At the ωB97M-V//ωB97X-D3(BJ) level, the gas-phase electron-impact dissociative ionization CF$_{3}$NO + e⁻ → O⁺ + CF$_{3}$N + 2e⁻ (parent molecule: trifluoronitrosomethane) shows an E$_{th}$ (thermochemical, 0 K) of 18.83 eV. According to ωB97M-V//ωB97X-D3(BJ), the gas-phase electron-impact dissociative ionization CHFBr + e⁻ → F⁺ + CHBr + 2e⁻ (remark: not checked against measurements; a ground state's spin is unsure) has an E$_{th}$ (thermochemical, 0 K) of 22.25 eV. At the ωB97M-V//ωB97X-D3(BJ) level, the gas-phase dissociative electron attachment e⁻ + GaCpCl2 → GaCpCl⁻ (rearranged) + Cl (remark: not checked against measurements) shows an E$_{th}$ (thermochemical, 0 K) of 1.19 eV. At the ωB97M-V//ωB97X-D3(BJ) level, the gas-phase dissociative ionization e⁻ + Ru(CO)3(NMe3) → Ru(CO)3 + NMe3⁺ + 2 e⁻ (remark: not checked against measurements) shows an E$_{th}$ (thermochemical, 0 K) of 9.25 eV. At the CCSD(T)//ωB97X-D3(BJ) level, the breakup of a free Sb(SH) molecule into atomic antimony and SH⁻ on electron capture (remark: not checked against measurements) shows an E$_{th}$ (thermochemical, 0 K) of -0.01 eV. According to PBE0-D3(BJ)//ωB97X-D3(BJ), the gas-phase dissociative electron attachment e⁻ + AcOEt → OAc⁻ + C2H5 (parent molecule: ethyl acetate) (remark: not checked against measurements) has an E$_{th}$ (thermochemical, 0 K) of 0.54 eV. At the ωB97M-V//ωB97X-D3(BJ) level, the gas-phase DEA channel ZrF$_{2}$(OH) + e⁻ → ZrF$_{2}$ + OH⁻ (remark: not checked against measurements; a ground state's spin is unsure) shows an E$_{th}$ (thermochemical, 0 K) of 4.05 eV. At the B2GP-PLYP-D3(BJ)//ωB97X-D3(BJ) level, the gas-phase dissociative electron attachment e⁻ + dmp → (CH3)2NCH2CH2⁻ + CH2 (parent molecule: 3-dimethylaminopropyl radical) (remark: not checked against measurements) shows an E$_{th}$ (thermochemical, 0 K) of 4.00 eV. According to B2GP-PLYP-D3(BJ)//ωB97X-D3(BJ), the electron-attachment-induced dissociation of vapor-phase (CF$_{3}$)$_{2}$C=CH$_{2}$ into CF$_{3}$C(CF$_{2}$)CH$_{2}$⁻ and neutral F (parent molecule: hexafluoroisobutene) (remark: not checked against measurements) has an E$_{th}$ (thermochemical, 0 K) of 3.60 eV. At the B2GP-PLYP-D3(BJ)//ωB97X-D3(BJ) level, dissociative electron attachment to gas-phase Zr(CF$_{3}$)Cl$_{3}$ producing ZrCl$_{3}$⁻ and CF$_{3}$ (remark: not checked against measurements; a ground state's spin is unsure; spin-contaminated) shows an E$_{th}$ (thermochemical, 0 K) of 1.48 eV. At the ωB97M-V//ωB97X-D3(BJ) level, the gas-phase dissociative electron attachment e⁻ + EtCOMe → CH3C(O)CH2 + CH3⁻ (parent molecule: 2-butanone) (remark: not checked against measurements) shows an E$_{th}$ (thermochemical, 0 K) of 3.53 eV. At the r2SCAN-D4//ωB97X-D3(BJ) level, the gas-phase ion-pair formation e⁻ + Ru(acac)2(CO) → Ru(acac)2⁻ + CO⁺ + e⁻ (acac: acetylacetonato) (remark: not checked against measurements) shows an E$_{th}$ (thermochemical, 0 K) of 14.74 eV. According to CCSD(T)//ωB97X-D3(BJ), the gas-phase electron-impact dissociative ionization AlH(NH$_{2}$)$_{2}$ + e⁻ → H⁺ + Al(NH$_{2}$)$_{2}$ + 2e⁻ (remark: not checked against measurements) has an E$_{th}$ (thermochemical, 0 K) of 17.33 eV. At the ωB97M-V//ωB97X-D3(BJ) level, the gas-phase dissociative electron attachment e⁻ + IrO2F → IrO2 + F⁻ (remark: not checked against measurements) shows an E$_{th}$ (thermochemical, 0 K) of 0.61 eV. According to ωB97M-V//ωB97X-D3(BJ), the fragmentation of an isolated Mo(CO)₃(NH₃) molecule into Mo(CO)₂(NH₃)⁻ and CO upon electron attachment (remark: not checked against measurements) has an E$_{th}$ (thermochemical, 0 K) of 1.83 eV. At the B2GP-PLYP-D3(BJ)//ωB97X-D3(BJ) level, the reaction GeCl$_{2}$Br(g) + e⁻ → GeClBr⁺(g) + Cl(g) + 2e⁻ (remark: not checked against measurements) shows an E$_{th}$ (thermochemical, 0 K) of 11.78 eV.